Simulation summary

With DFT-r2SCAN, we obtain for an O atom (bonded to 1 In, 1 Ga and 1 Zn at 1.84 to 2.07 Å) in low-density amorphous structure of InGaZnO₄ at 5.53 grams per cubic centimetre (sample 4, generated by quenching, no defect introduced) (remark: such values missed their lab check; a learned potential made the glass) a NQCC C_Q for ¹⁷O of 4.83 MHz and an electric-field-gradient (EFG) asymmetry η of 0.59.